Calculated properties

With r²SCAN on HSE06 geometries, we obtain for Ni on Zn's site in wurtzite ZnO (P63mc) (charge 0, spin 1, about Cs symmetry, nucleus: Ni with 4 O at 1.96 to 1.99 Å, part of the defect and with the most spin) (remark: not checked against measurements) a nickel-61 quadrupolar coupling constant C_Q of -24.8 MHz.